TaNi3GeSi3 (Pm)
functional: DFT-LDA
density of states within about 0.2 eV of the Fermi level: 0.415 states/eV per atom

cubic elpasolite K2NaCrF6
functional: rSCAN
remark: doubtful
calculated band gap: 2.06 eV

Cl1 I1 Li6 Se2 (#123)
functional: GGA-PBE
energy of formation: -1.24 eV per atom

N2 Nb1 Ti1 (#123), under biaxial strain of +2.4% in the (110) plane, other dimensions fixed
functional: rSCAN
density of states within about 0.2 eV of the Fermi level: 0.508 states/eV per atom